Computed values

Task: estimate the HISS result for the (001) CmAs surface (Fm-3m, cubic) (5.8 Å thick).
Answer: net spin moment 3.50 Bohr magnetons per atom

Q: What does HSE06 give for a Ti dopant on an In site in Al4InBAs6 (P3m1, trigonal) (substitution level 1/4) (remark: doubtful: the k-mesh, or the interpolation on it, may be too coarse)?
A: The total spin magnetic moment of the cell is 0.500 μB and the highest spin moment of any atom is 0.533 μB.

Task: estimate the PBEsol result for the (001) surface of Fe3Pt2Pd (P2/m) (13.0 Å film).
Answer: surface energy σ 2.03 J m⁻²

Q: What does WC give for the (100) surface of TiRhCu2 (I4/mmm) (3.6 Å film)?
A: The surface energy σ is 2.39 J m⁻².

Q: What does PBEsol give for the (100) surface of Zr2Si (I4/mmm) (9.7 Å film)?
A: The surface energy σ is 2.07 J m⁻².

Task: estimate the PBEsol result for Al3Co (P4_2/mnm, tetragonal).
Answer: wavenumber of the lowest-lying optical phonon at the Brillouin zone centre (negative if imaginary) 63.73 1/cm

Q: What does LDA give for GaInSSe (Pmn2_1, orthorhombic)?
A: The calculated lowest direct band-gap energy E_dir is 1.235 eV.

Task: estimate the PBEsol result for the (100) CuTiGeSi surface (P4/nmm, tetragonal) (5.4 Å thick).
Answer: DOS within ~0.2 eV of E_F 0.703 states/eV per atom

Task: estimate the HSE06+D3 result for HfP2O6F2 (P-3m1, trigonal).
Answer: a 5.403 angstrom, ρ_calc 4.070 g/cm^3, average nearest-neighbor distance ⟨d_NN⟩ 1.558 angstrom and avg. NN distance (F) 1.544 angstrom

Task: estimate the r²SCAN result for the (10-11) Sn6V6Hf surface (P6/mmm, hexagonal) (12.4 Å thick).
Answer: DOS within ~0.2 eV of E_F 0.596 states/eV per atom

Q: What does HSE06 give for neutral N at an interstitial site in Ir6NbTi5 (Immm, orthorhombic) (24-atom supercell) (remark: doubtful: the average over energy may be far from the value at the Fermi level itself, and can even change the other way)?
A: The DOS within ~0.4 eV of E_F is 0.310 states/eV per atom.

Task: estimate the r2SCAN+D4 result for the (100) Cd2OSe surface (Pnma, orthorhombic) (12.0 Å thick).
Answer: calculated band gap 0.46 eV

Task: estimate the MACE-MPA-0 (machine-learned potential) result for a Pb dopant on a Mo site in FeCr3Mo2 (R-3m, rhombohedral) (substitution level 1/8).
Answer: energy of substitution 1.45 eV

Task: estimate the PBEsol result for the (010) Ca4SrO5 surface (C2/m, monoclinic) (3.4 Å thick).
Answer: surface energy σ 1.16 J m⁻²

Q: What does r²SCAN give for neutral antisite Sc on the Hf sublattice in Hf3ScN2 (P-3m1, trigonal) (36-atom supercell)?
A: The mean outward relaxation of the nearest neighbours around the defect is 0.020 angstrom and the largest displacement magnitude among host-lattice atoms is 0.036 angstrom.

Q: What does PBEsol give for Pb2SnSSe2 (Imm2)?
A: The G_VRH is 30.89 GPa, the E_Hill is 78.55 GPa, the Hill-averaged Poisson ratio is 0.272, the polycrystalline P-wave velocity is 3.620 km/s, the isotropic aggregate V_S is 2.027 km/s and the Debye temperature derived from elastic moduli is 225.0 K.